r²SCAN+rVV10 predicts that a surface N atom (bonded to 2 Si, and to As of the adsorbate; 0.3 Å below the adsorbate-free surface's top heavy atom) beside reacted AsH3 (split into AsH (on N and Si), H (on Si) and H (on N)) on bare (0001) β-Si3N4 (at a coverage of 0.67/nm²) (remark: the surface is metastable, as it has a lower form; other products may be lower) has a length of the shortest nitrogen–silicon bond of 1.70 angstrom, a largest bonded N–Si distance of 1.71 angstrom and a N–As(ads) bond length of 2.00 angstrom.
DD-r²SCAN gives a gallium-for-indium substitution complexed with an indium vacancy defect in bixbyite In2O3 (In sites with 6 O ligands, mean bond length 2.19 Å, and 6 O ligands, mean bond length 2.19 Å, net spin moment 2 μB when the charge is +1 and 1 μB when it is 0) (remark: the same atoms are lower as another defect; the host also self-traps holes; such values missed their lab check) a vertical emission energy for recombination of a valence band hole with the defect in charge state 0 of 0.34 eV and an E_abs for hole photoemission to the valence band from q = +1 (vertical) of 2.59 eV.
optB88-vdW//rev-vdW-DF2 gives the reaction Al(CH3)2Br* → Al(CH3)Br* + CH3* on Al-terminated D023-ZrAl3(110) (remark: this method puts whole depositions too far uphill) a surface reaction energy ΔE, each adsorbate in its own cell of -0.06 eV.
rev-vdW-DF2 gives the reaction Al(EtCp)(CH3)* → Al(EtCp)* + CH3* on Al-terminated NiAl(100) (remark: this method puts whole depositions too far uphill; an adsorbate's ring lies on the surface, and has nearly left its metal) a surface reaction energy ΔE, each adsorbate in its own cell of -0.36 eV.
DFT-PBEsol predicts that rhenium atoms randomly occupying aluminum lattice sites in Al3Sc (Pm-3m, no. 221) (concentration 4% on the aluminum sublattice, 2.9 per 100 sites overall) has a typical dNN(Re–Re) of 5.15 angstrom, a typical dNN(Re→Sc) of 2.86 angstrom, a typical dNN(Re→Al) of 2.75 angstrom, a typical dNN(Sc–Sc) of 4.05 angstrom, a typical dNN(Sc→Al) of 2.86 angstrom and a typical dNN(Al–Al) of 2.86 angstrom.
LAK with a full core hole on r²SCAN geometries predicts that an O atom (neighbours Zn at 1.97 Å (which has 4 O), Zn at 1.97 Å (5 O), In at 2.16 Å (5 O), In at 2.21 Å (5 O); 3.61 Å from the defect) at an O vacancy (charge +2; the missing O was bonded to 2 In and 2 Zn; nearest metals Zn at 2.1 Å, Zn at 2.3 Å, In at 2.4 Å, In at 2.4 Å and Zn at 2.8 Å) in amorphous indium zinc oxide with an atomic In:Zn ratio of 1:2 (convolved with a 1 eV broadening function, energies calibrated on the observed peak of ZnO) (remark: not checked against measurements; a learned potential made the glass; includes a lasting rearrangement of the glass) has a maximum cross-section σ_max of the 1st of 2 O K-edge absorption peaks of 0.94 Mb and an O K-edge absorption cross section at the 2nd of 2 peaks of 0.48 Mb.
RPBE ΔSCF on r²SCAN+rVV10 geometries predicts that a Si atom (in Cl2Si; bonded to 2 Cl, and to 3 Rh of the surface) of reacted SiHCl3 (split into Cl2Si (on Rh), H (on Rh) and Cl (on Rh)) on bare Rh(111) (coverage 1.01 per nm²) (remark: not checked against measurements; other products may be lower) has an EB(Si 2p3/2) + φ(adsorbate-free surface) − EB(Si 2p3/2 of gaseous SiHCl3, site bonded to H and 3 Cl) of -4.00 eV.
optB88-vdW//rev-vdW-DF2 predicts that the dissociation of adsorbed HCOOH into adsorbed COOH and H on O-precovered Ru(0001) (9.8 O atoms per nm²) (1.02 nm² surface supercell) (remark: the same calculation in rev-vdW-DF2 missed its lab check on clean surfaces' barriers; the barrier may be too high, as the path starts above the reactants' lowest state; any barrier to entering the layer is left out) has an Ea,app (from the gas-phase reactant) of 0.18 eV.
hybrid DFT (HSE06) gives oxygen vacancy near the a-La2O3/a-SiO2 interface (3.3 Å from interface 1 in a-SiO2, coordinated by 2 Si) (remark: one site in one model; not converged with the cell's size; this method missed its lab check) a Hubbard U of the defect level, U_eff, with q = -1 as the middle charge state of -0.84 eV.
DD-PBE0 on HSE06 geometries predicts that a zinc-for-gallium substitution complexed with a lithium interstitial defect in β-Ga2O3 (C2/m, no. 12) (charge +2, spin 1, on the Ga site with 4 O at a mean 1.84 Å, about Cs symmetry, nucleus: Ga with 4 O at 1.82 to 1.89 Å, 1.89 Å from the atom with the most spin, mean of 2 alike) (remark: the isotropic part lacks core polarization) has a Fermi contact term for ⁶⁹Ga of -38.0 MHz and a dipolar hyperfine coupling T(⁶⁹Ga) (A∥ = A_iso + 2T) of 0.55 MHz.
ωB97X-D3(BJ) predicts that the transition state of the gas-phase ligand exchange Rh(Me-amd)(CO)2 + AlCl3 → RhCl(CO)2 + Al(Me-amd)Cl2 (singlet path, step 1 of 2; Me-amd: N,N'-dimethylacetamidinate) has a Rh-N bond length (bond that breaks during the reaction) of 2.07 angstrom, a bond order (Mayer) of the Rh–N bond broken on going from reactants to products of 0.48, an Al-Cl bond length (bond that breaks during the reaction) of 2.17 angstrom, a bond order (Mayer) of the Al–Cl bond broken on going from reactants to products of 0.89, a separation of the rhodium and chlorine atoms between which the reaction forms a bond of 2.61 angstrom and a MBO(Rh–Cl) for the bond formed during the reaction of 0.39.
HISS predicts that a V_O–NH complex near the a-Al2O3/β-Ga2O3(-201) interface (1.1 Å into β-Ga2O3 from interface 1) (remark: one site in one model; the passivant doesn't stay bonded at the defect; includes a wider rearrangement of the stack; the same calculation in HSE06 missed its lab check) has a (+2/0) CTL referenced to the VBM of β-Ga2O3 of 2.31 eV.
r²SCAN+rVV10 gives rock-salt AlN with 12.5% of the cations replaced by Mg and 4.17% of the N atoms removed for charge neutrality (cell and ions relaxed to zero stress, single Al42Mg6N46 SQS cell) an average volume per cation of 16.99 Å^3.
optB88-vdW//rev-vdW-DF2 gives the reaction Ni(tmeda)Cl2* + H* → Ni(tmeda)Cl* + HCl* on Al-terminated Ni2Al3(10-11) (tmeda: tetramethylethylenediamine) (remark: the same calculation in rev-vdW-DF2 missed its lab check; the path may rise further; only an estimate, as no saddle converged) an Ea relative to separately adsorbed reactants of 3.06 eV.
HSE06 (partly with r²SCAN force constants) + T-matrix gives Zn on Al's site in zinc-blende AlP (F-43m) (charge -1) (remark: not checked against measurements; the defect's scattering is probably a little low; a charged defect's resonance can depend on the cell's size) a lowest phonon scattering resonance frequency (sharp or broad) from phase-shift analysis of 3.0 THz.
DFT (r2SCAN) predicts that a boron-for-aluminum substitution complexed with a carbon-for-nitrogen substitution in AlN (charge +2, Cs symmetry, local vibrational mode: the 2nd highest of 2) has a harmonic frequency of 995 cm⁻¹ and an ω_harm (defect B: ¹¹B → ¹⁰B) of 1023 cm⁻¹.